Relaxed structures from a DFT study of Ti on Ga's site at the Ga core of the Lomer edge dislocation in GaAs (F-43m)

They can include metastable forms and reference structures, such as a clean host or a free molecule. Learned potentials proposed many of the starting structures, and made any amorphous part.

The defect in the dipole's cell (As280Ga279Ti, charge -1), relaxed in r2SCAN:
560
Lattice="19.9079 -20.1493 -2.0116 19.9108 20.1493 1.9971 0 0 16.0337" pbc="T T T"
Ga 19.951 -18.003 -0.008
As 22.045 -16.567 -0.009
As 18.08 -16.505 -0.007
Ga 24.435 -12.287 -0.01
Ga 20.447 -12.25 -0.008
Ga 16.547 -12.148 -0.007
Ga 12.631 -11.987 -0.005
As 26.507 -10.882 -0.01
As 18.534 -10.76 -0.007
As 22.459 -10.814 -0.008
As 10.614 -10.681 -0.004
As 14.639 -10.686 -0.006
Ga 8.647 -6.671 -0.003
Ga 12.611 -6.684 -0.005
Ga 16.51 -6.573 -0.006
Ga 20.382 -6.489 -0.008
Ga 24.388 -6.467 -0.01
Ga 28.478 -6.381 -0.011
Ga 32.574 -6.381 -0.012
As 10.635 -5.36 -0.003
As 6.738 -5.225 -0.003
As 14.514 -5.234 -0.005
As 18.373 -5.054 -0.007
As 22.325 -5.032 -0.009
As 26.363 -4.975 -0.009
As 34.691 -4.974 -0.014
As 30.526 -4.863 -0.011
Ga 9.405 -1.244 -0.003
Ga 11.854 -1.185 -0.002
Ti 15.37 -0.932 -0.012
Ga 5.568 -0.816 -0.002
Ga 1.548 -0.74 0
Ga 19.62 -0.748 -0.008
Ga 23.702 -0.698 -0.008
Ga 37.324 -0.697 -0.015
Ga 27.792 -0.624 -0.011
Ga 33.246 -0.624 -0.012
As 19.559 -19.404 1.996
Ga 18.299 -15.093 1.997
Ga 22.259 -15.144 1.995
As 20.334 -13.67 1.997
As 24.345 -13.739 1.995
As 16.476 -13.525 1.997
Ga 18.537 -9.368 1.998
Ga 22.465 -9.37 1.996
Ga 26.503 -9.394 1.994
Ga 30.524 -9.396 1.994
Ga 10.617 -9.339 1.999
Ga 14.631 -9.342 1.999
As 8.614 -8.016 2
As 12.627 -8.026 1.999
As 16.583 -7.943 1.998
As 20.479 -7.91 1.998
As 24.468 -7.928 1.995
As 28.508 -7.878 1.994
Ga 10.662 -4.015 1.991
Ga 6.864 -3.863 1.999
Ga 14.437 -3.875 2.012
Ga 18.207 -3.672 2.025
Ga 22.136 -3.597 1.993
Ga 26.225 -3.516 1.994
Ga 34.827 -3.516 1.991
Ga 30.525 -3.363 1.992
As 8.82 -2.515 2.002
As 12.495 -2.489 1.993
As 16.195 -2.254 2.002
As 5.14 -2.212 2.001
As 20.054 -2.151 1.994
As 24.057 -2.116 1.996
As 36.996 -2.117 1.989
As 28.218 -2.016 1.993
As 32.831 -2.017 1.992
Ga 8.179 1.919 2.009
Ga 12.955 1.997 2.037
Ga 4.056 2.1 2.005
Ga 17.137 2.066 1.967
Ga 21.167 2.143 1.991
Ga 25.103 2.209 1.994
Ga 35.934 2.208 1.991
Ga 28.783 2.673 1.995
Ga 32.254 2.671 1.99
As 10.575 3.159 2.021
As 6.238 3.472 2.003
As 14.963 3.481 2.006
As 19.06 3.564 1.988
As 23.042 3.641 1.994
As 26.758 3.926 1.994
As 34.279 3.925 1.991
As 30.52 4.269 1.993
Ga 8.597 7.73 2.003
Ga 12.628 7.727 2.002
Ga 16.705 7.865 1.997
Ga 20.692 7.902 1.995
Ga 24.594 8.006 1.995
Ga 28.509 8.164 1.994
As 10.614 9.25 2.001
As 14.629 9.266 2
As 18.682 9.341 1.997
As 22.606 9.394 1.996
As 26.504 9.469 1.994
Ga 24.65 13.586 1.995
Ga 16.761 13.686 1.998
Ga 20.777 13.677 1.997
As 18.827 15.125 1.998
As 22.795 15.115 1.996
Ga 19.952 -18.004 4
As 22.048 -16.568 3.999
As 18.081 -16.506 4.001
Ga 20.447 -12.25 4.002
Ga 24.435 -12.286 4
Ga 16.546 -12.149 4.002
Ga 12.63 -11.987 4.003
As 26.506 -10.881 4
As 18.534 -10.761 4.002
As 22.459 -10.814 4.001
As 10.614 -10.68 4.004
As 14.638 -10.687 4.003
Ga 8.646 -6.667 4
Ga 12.6 -6.687 4.005
Ga 16.505 -6.579 4.006
Ga 20.388 -6.495 4.009
Ga 24.386 -6.465 3.998
Ga 28.477 -6.38 3.998
Ga 32.574 -6.381 3.996
As 10.632 -5.352 3.998
As 6.735 -5.223 4.004
As 14.508 -5.243 4.01
As 18.375 -5.071 4.021
As 22.323 -5.029 3.999
As 26.362 -4.974 3.999
As 34.69 -4.974 3.995
As 30.525 -4.863 3.997
Ga 9.414 -1.235 4.005
Ga 11.849 -1.228 4.005
Ga 5.563 -0.82 4.008
Ga 15.685 -0.835 3.992
Ga 1.546 -0.74 4.008
Ga 19.686 -0.746 3.997
Ga 23.722 -0.696 4
Ga 37.324 -0.697 3.994
Ga 27.798 -0.624 3.997
Ga 33.246 -0.624 3.996
As 7.761 0.53 4.008
As 13.48 0.55 3.99
As 3.686 0.695 4.008
As 17.548 0.694 3.995
As 21.577 0.746 3.998
As 25.608 0.828 3.998
As 35.438 0.827 3.995
As 29.276 1.336 3.999
As 31.766 1.335 3.995
Ga 10.598 4.668 4.023
Ga 6.402 4.914 4.009
Ga 14.824 4.921 4.004
Ga 18.868 4.995 3.993
Ga 22.835 5.056 3.997
Ga 26.673 5.299 3.998
Ga 34.371 5.297 3.995
Ga 30.523 5.569 3.997
As 8.57 6.232 4.012
As 12.645 6.226 4.009
As 16.791 6.416 4.004
As 20.795 6.473 3.996
As 24.658 6.627 3.998
As 28.512 6.83 3.998
As 32.534 6.829 3.996
Ga 14.64 10.756 4.004
Ga 18.684 10.788 4.001
Ga 22.611 10.789 4
Ga 26.52 10.817 3.998
As 16.676 12.225 4.003
As 24.567 12.216 3.999
As 12.634 12.271 4.004
As 20.672 12.252 4
Ga 22.995 16.528 4
Ga 19.017 16.557 4.002
As 21.104 18.003 4.001
As 19.558 -19.404 6.004
Ga 18.3 -15.094 6.006
Ga 22.262 -15.145 6.003
As 20.335 -13.672 6.005
As 24.349 -13.742 6.002
As 16.476 -13.526 6.006
Ga 18.535 -9.369 6.007
Ga 22.465 -9.371 6.007
Ga 26.5 -9.39 6.002
Ga 30.524 -9.394 6.001
Ga 10.614 -9.339 6.009
Ga 14.627 -9.343 6.008
As 8.613 -8.012 6.006
As 12.624 -8.026 6.01
As 16.58 -7.945 6.01
As 20.478 -7.913 6.012
As 24.466 -7.926 6.003
As 28.507 -7.877 6.002
Ga 10.625 -4.027 6.008
Ga 6.851 -3.861 6.009
Ga 14.39 -3.871 6.008
Ga 18.165 -3.63 6.004
Ga 22.131 -3.596 6.003
Ga 26.224 -3.516 6.003
Ga 34.825 -3.516 5.999
Ga 30.524 -3.364 6.001
As 8.799 -2.512 6.007
As 12.448 -2.51 6.008
As 5.127 -2.213 6.011
As 16.109 -2.219 6.005
As 20.048 -2.148 6.004
As 24.056 -2.117 6.004
As 36.993 -2.117 5.998
As 28.218 -2.017 6.002
As 32.829 -2.017 6
Ga 8.193 1.916 6.011
Ga 13.054 1.915 6.005
Ga 4.059 2.099 6.012
Ga 17.172 2.095 6.002
Ga 21.186 2.145 6.004
Ga 25.111 2.209 6.003
Ga 35.935 2.207 5.999
Ga 28.787 2.673 6.003
Ga 32.257 2.672 5.999
As 10.615 3.117 6.009
As 6.245 3.468 6.011
As 14.99 3.475 6.007
As 19.09 3.581 6.005
As 23.055 3.646 6.004
As 26.764 3.928 6.003
As 34.281 3.925 5.999
As 30.523 4.27 6.001
Ga 8.596 7.732 6.015
Ga 12.631 7.728 6.011
Ga 16.709 7.868 6.008
Ga 20.692 7.899 6.001
Ga 24.594 8.006 6.003
Ga 28.509 8.164 6.002
As 10.615 9.249 6.011
As 14.632 9.267 6.009
As 18.685 9.343 6.006
As 22.606 9.392 6.003
As 26.504 9.47 6.002
Ga 24.649 13.586 6.002
Ga 16.761 13.686 6.007
Ga 20.776 13.677 6.005
As 18.826 15.125 6.006
As 22.793 15.114 6.004
Ga 19.952 -18.004 8.009
As 22.048 -16.568 8.008
As 18.081 -16.506 8.01
Ga 20.447 -12.252 8.009
Ga 24.437 -12.289 8.006
Ga 16.545 -12.15 8.01
Ga 12.628 -11.988 8.012
As 26.507 -10.881 8.003
As 18.533 -10.764 8.01
As 22.461 -10.818 8.008
As 10.612 -10.681 8.013
As 14.636 -10.689 8.011
Ga 8.639 -6.674 8.014
Ga 12.599 -6.681 8.012
Ga 16.501 -6.57 8.011
Ga 20.374 -6.479 8.009
Ga 24.384 -6.465 8.007
Ga 28.476 -6.38 8.006
Ga 32.574 -6.381 8.005
As 10.621 -5.361 8.013
As 6.732 -5.223 8.014
As 14.505 -5.232 8.012
As 18.357 -5.042 8.009
As 22.32 -5.028 8.008
As 26.36 -4.974 8.008
As 34.689 -4.974 8.003
As 30.524 -4.862 8.005
Ga 9.405 -1.238 8.013
Ga 11.84 -1.236 8.013
Ga 5.561 -0.819 8.015
Ga 15.677 -0.822 8.009
Ga 1.545 -0.74 8.016
Ga 19.689 -0.743 8.009
Ga 23.726 -0.698 8.009
Ga 37.323 -0.697 8.002
Ga 27.8 -0.624 8.006
Ga 33.245 -0.624 8.005
As 7.759 0.532 8.014
As 13.483 0.535 8.011
As 3.684 0.696 8.016
As 17.551 0.695 8.009
As 21.581 0.745 8.01
As 25.61 0.827 8.008
As 35.438 0.827 8.003
As 29.277 1.336 8.007
As 31.767 1.335 8.004
Ga 10.616 4.642 8.013
Ga 6.408 4.912 8.014
Ga 14.829 4.915 8.011
Ga 18.878 5.005 8.011
Ga 22.84 5.059 8.009
Ga 26.675 5.3 8.007
Ga 34.372 5.297 8.004
Ga 30.523 5.569 8.005
As 8.582 6.22 8.013
As 12.65 6.22 8.012
As 16.794 6.414 8.012
As 20.803 6.481 8.009
As 24.662 6.631 8.009
As 28.513 6.831 8.006
As 32.534 6.829 8.004
Ga 14.641 10.757 8.012
Ga 18.685 10.788 8.01
Ga 22.61 10.787 8.008
Ga 26.52 10.818 8.005
As 16.677 12.225 8.011
As 24.565 12.215 8.007
As 12.634 12.272 8.012
As 20.673 12.252 8.009
Ga 22.986 16.527 8.009
Ga 19.013 16.557 8.011
As 21.098 18.004 8.009
As 19.559 -19.404 10.013
Ga 18.299 -15.094 10.014
Ga 22.26 -15.144 10.012
As 20.334 -13.672 10.014
As 24.346 -13.74 10.011
As 16.475 -13.526 10.015
Ga 18.535 -9.369 10.012
Ga 22.466 -9.372 10.009
Ga 26.502 -9.393 10.009
Ga 30.524 -9.396 10.008
Ga 10.615 -9.338 10.016
Ga 14.627 -9.342 10.014
As 8.613 -8.011 10.022
As 12.625 -8.025 10.014
As 16.58 -7.945 10.011
As 20.479 -7.913 10.006
As 24.468 -7.927 10.011
As 28.508 -7.878 10.009
Ga 10.625 -4.027 10.018
Ga 6.851 -3.861 10.018
Ga 14.39 -3.87 10.015
Ga 18.166 -3.63 10.014
Ga 22.132 -3.596 10.013
Ga 26.224 -3.516 10.012
Ga 34.825 -3.516 10.008
Ga 30.524 -3.364 10.01
As 8.799 -2.512 10.019
As 12.449 -2.51 10.019
As 5.128 -2.212 10.019
As 16.109 -2.219 10.013
As 20.048 -2.148 10.014
As 24.056 -2.117 10.014
As 36.993 -2.117 10.006
As 28.218 -2.017 10.011
As 32.829 -2.018 10.009
Ga 8.193 1.916 10.017
Ga 13.054 1.915 10.018
Ga 4.06 2.099 10.02
Ga 17.172 2.095 10.016
Ga 21.186 2.145 10.015
Ga 25.112 2.209 10.012
Ga 35.935 2.207 10.008
Ga 28.787 2.674 10.011
Ga 32.257 2.672 10.008
As 10.615 3.117 10.016
As 6.245 3.468 10.018
As 14.99 3.475 10.016
As 19.09 3.581 10.017
As 23.055 3.646 10.013
As 26.764 3.928 10.012
As 34.281 3.925 10.008
As 30.523 4.27 10.01
Ga 8.596 7.732 10.012
Ga 12.631 7.728 10.014
Ga 16.709 7.868 10.015
Ga 20.693 7.9 10.017
Ga 24.596 8.009 10.014
Ga 28.507 8.164 10.011
As 10.615 9.249 10.015
As 14.632 9.267 10.016
As 18.685 9.343 10.014
As 22.606 9.394 10.014
As 26.505 9.474 10.012
Ga 24.647 13.586 10.011
Ga 16.76 13.686 10.016
Ga 20.774 13.676 10.014
As 18.825 15.125 10.015
As 22.79 15.113 10.013
Ga 19.951 -18.004 12.017
As 22.045 -16.567 12.016
As 18.08 -16.506 12.018
Ga 24.434 -12.287 12.014
Ga 20.447 -12.25 12.017
Ga 16.546 -12.149 12.018
Ga 12.63 -11.986 12.02
As 26.507 -10.882 12.013
As 18.533 -10.761 12.017
As 22.459 -10.814 12.015
As 10.614 -10.68 12.021
As 14.638 -10.687 12.019
Ga 8.647 -6.666 12.028
Ga 12.6 -6.686 12.019
Ga 16.506 -6.579 12.016
Ga 20.389 -6.496 12.008
Ga 24.387 -6.466 12.015
Ga 28.477 -6.381 12.014
Ga 32.574 -6.381 12.013
As 10.632 -5.351 12.03
As 6.736 -5.222 12.024
As 14.509 -5.242 12.013
As 18.376 -5.071 11.997
As 22.324 -5.03 12.016
As 26.362 -4.974 12.016
As 34.69 -4.974 12.012
As 30.525 -4.863 12.014
Ga 9.414 -1.235 12.021
Ga 11.849 -1.228 12.022
Ga 5.563 -0.82 12.022
Ga 15.686 -0.834 12.026
Ga 1.546 -0.74 12.025
Ga 19.687 -0.746 12.021
Ga 23.722 -0.696 12.018
Ga 37.324 -0.697 12.01
Ga 27.799 -0.624 12.015
Ga 33.245 -0.624 12.013
As 7.761 0.53 12.02
As 13.481 0.551 12.033
As 3.686 0.695 12.025
As 17.549 0.695 12.023
As 21.577 0.746 12.021
As 25.608 0.828 12.017
As 35.438 0.826 12.012
As 29.276 1.336 12.016
As 31.766 1.335 12.012
Ga 10.598 4.668 12.002
Ga 6.402 4.913 12.02
Ga 14.824 4.921 12.018
Ga 18.868 4.996 12.028
Ga 22.835 5.057 12.019
Ga 26.673 5.3 12.017
Ga 34.37 5.296 12.013
Ga 30.522 5.569 12.014
As 8.57 6.232 12.014
As 12.645 6.226 12.015
As 16.791 6.416 12.019
As 20.796 6.474 12.022
As 24.659 6.629 12.017
As 28.512 6.83 12.015
As 32.533 6.829 12.014
Ga 14.64 10.756 12.021
Ga 18.684 10.788 12.02
Ga 22.612 10.79 12.018
Ga 26.52 10.819 12.018
As 16.676 12.225 12.02
As 24.567 12.218 12.017
As 12.633 12.271 12.02
As 20.672 12.252 12.019
Ga 22.986 16.527 12.017
Ga 19.013 16.557 12.019
As 21.098 18.004 12.018
As 19.56 -19.405 14.021
Ga 18.299 -15.093 14.022
Ga 22.259 -15.144 14.02
As 20.334 -13.67 14.022
As 24.345 -13.739 14.019
As 16.475 -13.525 14.023
Ga 18.536 -9.368 14.021
Ga 22.465 -9.37 14.02
Ga 26.502 -9.394 14.018
Ga 30.524 -9.396 14.018
Ga 10.618 -9.339 14.025
Ga 14.631 -9.341 14.023
As 8.614 -8.016 14.028
As 12.628 -8.026 14.024
As 16.583 -7.943 14.023
As 20.479 -7.91 14.02
As 24.468 -7.928 14.019
As 28.508 -7.878 14.018
Ga 10.664 -4.013 14.037
Ga 6.865 -3.862 14.029
Ga 14.437 -3.875 14.013
Ga 18.21 -3.674 13.994
Ga 22.137 -3.597 14.022
Ga 26.226 -3.516 14.021
Ga 34.827 -3.516 14.016
Ga 30.525 -3.364 14.018
As 8.821 -2.515 14.025
As 12.497 -2.487 14.035
As 16.198 -2.255 14.013
As 5.141 -2.212 14.029
As 20.055 -2.151 14.024
As 24.058 -2.116 14.022
As 36.996 -2.117 14.015
As 28.218 -2.016 14.02
As 32.831 -2.018 14.018
Ga 8.179 1.918 14.02
Ga 12.954 1.997 13.986
Ga 4.056 2.1 14.028
Ga 21.167 2.144 14.027
Ga 25.103 2.209 14.021
Ga 35.934 2.208 14.016
Ga 28.783 2.673 14.02
Ga 32.254 2.671 14.017
As 10.575 3.159 14.004
As 6.239 3.471 14.026
As 14.963 3.481 14.016
As 19.061 3.565 14.033
As 23.043 3.642 14.023
As 26.758 3.926 14.021
As 34.279 3.924 14.017
As 30.519 4.269 14.018
Ga 8.597 7.73 14.024
Ga 12.628 7.727 14.022
Ga 16.705 7.866 14.026
Ga 20.692 7.902 14.023
Ga 24.594 8.007 14.021
Ga 28.509 8.165 14.019
As 10.614 9.25 14.024
As 14.629 9.266 14.025
As 18.682 9.342 14.023
As 22.606 9.395 14.022
As 26.504 9.47 14.021
Ga 24.65 13.587 14.022
Ga 16.761 13.686 14.024
Ga 20.776 13.677 14.023
As 18.826 15.125 14.023
As 22.793 15.114 14.022
Ga 17.138 2.067 14.052
As 7.769 0.537 16.031
As 17.396 0.588 16.025
As 3.688 0.696 16.033
As 13.359 0.724 16.028
As 21.535 0.731 16.026
As 25.593 0.825 16.024
As 35.438 0.826 16.02
As 29.272 1.336 16.024
As 31.763 1.333 16.021
Ga 10.603 4.663 16.03
Ga 6.402 4.914 16.031
Ga 14.814 4.914 16.028
Ga 18.869 5.002 16.027
Ga 22.834 5.058 16.025
Ga 26.672 5.3 16.024
Ga 34.371 5.297 16.02
Ga 30.522 5.569 16.022
As 8.572 6.229 16.03
As 12.642 6.227 16.029
As 16.784 6.411 16.028
As 20.797 6.478 16.026
As 24.658 6.628 16.025
As 28.512 6.83 16.023
As 32.533 6.829 16.021
Ga 14.639 10.755 16.029
Ga 18.684 10.788 16.027
Ga 22.611 10.789 16.026
Ga 26.52 10.817 16.025
As 16.675 12.224 16.028
As 24.567 12.216 16.025
As 12.633 12.271 16.029
As 20.672 12.252 16.027
Ga 22.995 16.528 16.026
Ga 19.017 16.557 16.027
As 21.105 18.004 16.026
